First-principles data

HfRhAs (space group Pnma); DFT-r2SCAN; theoretical SOC-corrected band gap: 0.00 eV
PdAu (space group P2/m, #10); DFT-r2SCAN; plasma frequency: 5.68 eV; root-mean-square Fermi velocity: 5.73 ×10⁵ m/s; product of electrical resistivity ρ and carrier mean free path λ: 10.9 ×10⁻¹⁶ Ω m²; smallest principal plasma frequency: 5.00 eV; largest intraband plasma frequency: 6.50 eV; ρλ product along the best axis: 7.27 ×10⁻¹⁶ Ω m²
LuAu4 (space group I4/m); DFT-r2SCAN; E$_{form}$: -0.62 eV per atom
RbLiAg$_2$Cl$_4$ (space group I222, #23); r2SCAN+rVV10; mean atomic volume: 24.4 A^3/atom